Calculated properties

Bi2 O21 S6 (P-1) / r²SCAN+rVV10 / shear modulus 20.3 GPa / E 51.6 GPa / Poisson's ratio 0.27 / calculated density 4.16 g/cm³ / B 34.5 GPa / universal anisotropy 1.1
B3 Ir3 Ni1 (R-3) / r2SCAN / ρ × λ (worst axis) 29.6 ×10⁻¹⁶ Ω m²
Cl4 Li2 Mn1 (Imma) / r²SCAN+U / conduction-band density-of-states effective mass 4.1 m₀ / conduction-band effective DOS at 300 K 2.1e+20 cm⁻³ / energy distance to the next-lowest conduction band with the same spin orientation 0.33 eV / hole effective mass m_h* 14 m₀ / valence band DOS mass 14 m₀ / N_V (300 K) 1.3e+21 cm⁻³
AgNpTiO6 (P-31c) / r²SCAN shifted to the HSE06 gap with spin–orbit coupling / real part of the refractive index at 589 nm with the electric field perpendicular to c 2.61 / refractive index along the c axis at 589 nm 2.89
CoFe2V3(PO4)6 (P1) / r²SCAN+U shifted to the HSE06 gap / n(589 nm) at 48° from the b axis 2.07 / n(589 nm) at 54° from c 2.15 / principal refractive index at 589 nm (29° from a) 2.26
As1 Ba1 O6 Rh1 (P312) / r2SCAN / O NQCC (absolute value) 5.17 MHz / highest O NQR frequency 1.37 MHz
Se4 Ta1 V1 (C2/m) / r²SCAN+rVV10 / stiffness coefficient c11 42.9 GPa / stiffness coefficient c12 18.6 GPa / stiffness coefficient c13 23.5 GPa / stiffness coefficient c22 128 GPa / stiffness coefficient c23 14.0 GPa / stiffness coefficient c33 96.8 GPa
Cl1 Cu1 F4 (P2/c) / r²SCAN+rVV10 shifted to the HSE06 gap / energy at which direct absorption first reaches 10 per micrometre 1.46 eV / η_max of an ideal 0.5 μm thick solar cell (direct transitions only) 32.2 %
Ag1 La2 Rb1 Te4 (Cmcm) / r²SCAN+rVV10 / V_zz(La) 1.38 ×10²¹ V/m² / La quadrupolar asymmetry parameter η_Q 0.07 / La NQCC (absolute value) 6.89 MHz / highest La NQR frequency 1.48 MHz
Ba1 Gd1 Li1 S3 (Cmcm) / r2SCAN / formation energy relative to the convex hull 0.0 meV/atom / cohesive energy 4.98 eV/atom / calculated density 4.56 g/cm³
C3 K2 N4 O5 (P21/c) / r2SCAN / number of 2p electrons per nitrogen atom in filled states 2.6 / centre of gravity of the occupied N 2p states with respect to the top of the valence band -5.73 eV
V2AlSb3 (P-4m2) / r2SCAN / largest sphere-integrated spin magnetisation 0.48 μ_B / average spin splitting in the highest 1 eV of occupied states 0.088 eV / average spin splitting in the lowest 1 eV of unoccupied states 0.076 eV / ΔE (lowest non-altermagnetic order minus lowest altermagnetic order) 2.5 meV per magnetic atom